Calculated properties

Calculations on F at the Σ5 (210)[001] symmetric tilt grain boundary in fcc Ir (substituting for Ir, 6.05 solute atoms per nm²) with r2SCAN meta-GGA (remark: the solute changed the boundary's structure) yield a smallest distance between an fluorine atom and any iridium atom of 2.09 angstrom, a F solute Bader net charge of -0.67 e and an expansion normal to the boundary relative to the clean boundary of -0.38 angstrom.